When an O atom (bonded to 1 Ga and 3 Zn; to 1 Ga and 2 Zn without the defect; 2.75 Å from the defect) at interstitial H (charge -1; as H on metal; nearest metals Zn at 1.6 Å, Ga at 1.8 Å, Ga at 2.6 Å, Ga at 3.2 Å and In at 3.2 Å) in a-In–Ga–Zn–O with cation ratio In:Ga:Zn = 1:2:1 is calculated with HSE06 on r2SCAN geometries (remark: such values missed their lab check; a learned potential made the glass; usually not the lowest form at this charge; includes a lasting rearrangement of the glass), the quadrupole coupling C_Q of ¹⁷O is -3.59 MHz.
When the yttrium-vacancy pair (Y_Hf–V_O) in ferroelectric orthorhombic hafnium oxide (charge +2, spin 1/2, on the O site with 3 Hf at a mean 2.10 Å, about C1 symmetry, nucleus: O with 2 Hf at 2.11 to 2.13 Å, 1 O at 2.30 Å and 1 Y at 2.34 Å, with the most spin) is calculated with r2SCAN on HSE06 geometries (remark: the electron may be partly the host's own), the quadrupole coupling eQVzz/h of ¹⁷O is -8.34 MHz and the net spin on the atom (in its Voronoi cell) is 0.522 electrons.
When the scandium-fluorine pair (Sc_Si–F_i) in 4H-silicon carbide (4H polytype, charge -1, spin 1/2, on the quasi-cubic site of Si, about C1 symmetry, nucleus: Si with 4 C at 1.87 to 1.91 Å, 1.89 Å from the atom with the most spin) is calculated with DFT-HSE06 (remark: this charge is never the stable one; the isotropic part lacks core polarization), the principal ²⁹Si hyperfine value (smallest in size) is 26.0 MHz, the principal ²⁹Si hyperfine value (middle in size) is 27.0 MHz and the principal ²⁹Si hyperfine value (largest in size) is 28.7 MHz.
We ran r2SCAN on HSE06 geometries on a manganese substitutional on hafnium (Mn_Hf) in zircon-type hafnium silicate (charge 0, spin 3/2, about C2v symmetry, nucleus: Mn with 6 O at 1.91 to 2.11 Å, part of the defect and with the most spin) and found that its net spin on the atom (in its Voronoi cell) is 2.972 electrons.